| compound | case | functional | remark | result |
|---|---|---|---|---|
| amorphous 5:1:6 indium-gallium-zinc oxide | O atom (bonded to 2 In and 1 Ga at 1.84 to 2.36 Å), pristine, quenched model 3 | r2SCAN with semicore states | such values missed their lab check; a learned potential made the glass | ¹⁷O quadrupolar coupling constant C_Q 4.73 MHz |
| non-crystalline InGaZnO₄ | O atom (bonded to 2 Ga and 1 Zn; 2.45 Å from the defect) at an O vacancy holding one H (charge +1; as H on metal; the missing O was bonded to 2 Ga and 2 Zn; nearest metals Zn at 1.7 Å, Ga at 1.7 Å, Ga at 2.3 Å, Zn at 2.6 Å and Zn at 3.6 Å) | DFT (r2SCAN) | such values missed their lab check; a learned potential made the glass | ¹⁷O quadrupolar coupling constant C_Q 3.92 MHz; electric field gradient asymmetry parameter 0.40 |
| non-crystalline In₂O₃ | O atom (bonded to 4 In at 2.18 to 2.33 Å) (the higher in coupling of 2 such), pristine, quenched model 1 | r2SCAN with semicore states | such values missed their lab check; a learned potential made the glass | ¹⁷O quadrupolar coupling constant C_Q -1.21 MHz |
| amorphous 1:1:2 indium-gallium-zinc oxide | O atom (bonded to 1 Ga and 2 Zn; 3.96 Å from the defect) at an O vacancy holding one H (charge +1; as H on metal; the missing O was bonded to 1 In, 1 Ga and 2 Zn; nearest metals In at 2.0 Å, Zn at 2.3 Å, Zn at 2.4 Å, Ga at 2.7 Å and Zn at 3.5 Å) | DFT (r2SCAN) | such values missed their lab check; a learned potential made the glass; includes a lasting rearrangement of the glass | ¹⁷O quadrupolar coupling constant C_Q 4.85 MHz; electric field gradient asymmetry parameter 0.34 |
| amorphous In-Ga-Zn oxide (In:Ga:Zn = 3:1:2) | O atom (bonded to 1 In, 1 Ga and 1 Zn; 2.86 Å from the defect) at an O vacancy holding one H (charge +1; as H on metal; the missing O was bonded to 1 In, 1 Ga and 2 Zn; nearest metals Zn at 2.0 Å, Zn at 2.0 Å, In at 2.5 Å, Ga at 2.9 Å and Ga at 3.2 Å) | LAK on r2SCAN geometries | such values missed their lab check; a learned potential made the glass | ¹⁷O quadrupolar coupling constant C_Q 5.02 MHz |
| amorphous 1:1:4 indium-gallium-zinc oxide | O atom (bonded to 1 In, 1 Ga and 2 Zn; 2.78 Å from the defect) at an O vacancy (charge +2; the missing O was bonded to 1 In and 3 Zn; nearest metals In at 2.0 Å, Zn at 2.4 Å, Zn at 2.4 Å, Zn at 2.5 Å and Zn at 3.1 Å) | DFT (r2SCAN) | such values missed their lab check; a learned potential made the glass | ¹⁷O quadrupolar coupling constant C_Q 3.53 MHz; electric field gradient asymmetry parameter 0.74 |
| amorphous In-Ga-Zn oxide (In:Ga:Zn = 2:1:1) | O atom (bonded to 2 In, 1 Ga and 1 Zn at 1.88 to 2.42 Å), defect-free, quenched sample 6 | DFT (r2SCAN) | such values missed their lab check; a learned potential made the glass | ¹⁷O quadrupolar coupling constant C_Q -1.45 MHz; electric field gradient asymmetry parameter 0.60 |
| amorphous 4:2:3 indium-gallium-zinc oxide | O atom (bonded to 2 In, 1 Ga and 1 Zn at 1.92 to 2.30 Å), pristine, quenched model 2 | HSE06 on r2SCAN geometries | such values missed their lab check; a learned potential made the glass | ¹⁷O quadrupolar coupling constant C_Q -2.79 MHz |